DFT results

1. hexagonal Cu3 Fe1 O9 Rh4 (space group P-6m2): r2SCAN+U+rVV10 (remark: the magnetic order is undecided) magnetic moment 0.0 μ_B/atom
2. rhombohedral Bi7 Mg12 Sb1 (space group R-3): r2SCAN volume 31 Å3/atom
3. orthorhombic Be4 Li1 P3 (space group Cmcm): r2SCAN mass density 2.12 g/cc, formation energy with respect to competing phases -6 meV atom⁻¹, cohesive energy of the solid 3.83 eV per atom
4. hexagonal B6 Be2 Nb3 Ti1 (space group P6/mmm): r2SCAN computed band gap E<sub>g</sub> 0.0 eV
5. CsCr2OsO6 (space group Cmcm): r2SCAN+U (remark: the magnetic order is undecided) largest atomic magnetic moment 2.42 μ_B, volume magnetization μ<sub>0M</sub> 0.00 T, energetic preference for ferromagnetism over the lowest-lying alternative ordering -46 meV per magnetic atom
6. Ca2CoPd2Si (space group C2/m), (100) surface, no spin: PBEsol work function φ 3.5 eV
7. monoclinic Ag1 As1 In1 O5 (space group P2<sub>1</sub>/c): r2SCAN+rVV10 computed minimum direct band gap 0.77 eV
8. monoclinic Al1 Mg1 N3 Sr2 (space group P2<sub>1</sub>/c): r2SCAN volume 16 Å3/atom
9. rhombohedral Bi3 Mg6 Sb1 (space group R-3): r2SCAN magnetic moment 0.0 μ_B/atom
10. Fe3MoO6 (space group P-1): r2SCAN+U net magnetisation per magnetic atom with non-collinear spins allowed 0.00 μ_B
11. triclinic Mo2 N5 Y1 (space group P-1): r2SCAN largest atomic magnetic moment 0.23 μ_B, volume magnetization μ<sub>0M</sub> 0.00 T, absolute DOS spin polarization at E<sub>F</sub> 0.00 %, energetic preference for ferromagnetism over the lowest-lying alternative ordering -9 meV per magnetic atom
12. trigonal bismuth niobate (space group P3<sub>2</sub>): r2SCAN mass density 5.14 g/cc, cohesive energy of the solid 5.53 eV per atom [lab value: BiNbO4 (phase not stated): density = 7.297 g/cm³ (from XRD lattice parameters)]
13. trigonal Al2 Fe4 O9 (space group P-3c1), (01-11) surface: r2SCAN surface energy 1.5 J/m²
14. triclinic Ag2 C1 F6 O2 V1 (space group P-1), (1 -1 2) surface: r2SCAN surface energy 0.1 J/m²
15. monoclinic Au3 H1 O8 Se2 (space group C2/m): HSE06 computed minimum direct band gap 2.12 eV
16. rhombohedral Co15 Cr1 Y8 (space group R-3m), double counting: fixed, bands: pbesol, kelvin: 600: PBEsol+DMFT at 600 K with a fixed double counting magnetic-ion contribution to the states at the poorer edge of the DMFT gap (0 if there is no gap or a wide band sets it) 0.00 %